[HISS] dangling bond on a Ga atom back-bonded to two As and one O, near the interface between Al2O3 and In0.5Ga0.5As(001) terminated by cations, 0.5 Å into the In0.5Ga0.5As from interface 2, the lower cation-terminated (001) face of In0.5Ga0.5As against Al2O3, total charge +1, reaction: Ga-H → bare Ga + H in a nearby bond (remark: one path at one site in one model; the bonds that change differ from those named; an end point may not be fully relaxed; the products have a lower arrangement; not checked against measurements): energy of the final state relative to the neutral passivated site alone and a hole at the valence edge of In0.5Ga0.5As = 0.79 eV